Computed values

crystal, space group, system, theory, result
SnZn8Au6, R-3, "neutral N in an interstitial position, 30 atoms/cell", DFT (LDA), average DOS within approximately ±0.4 eV of the Fermi level 0.262 states/eV per atom
Sc2MgBr6, C2/m, "2D sheet, number of layers: 2", rVV10, vacuum work function 3.86 eV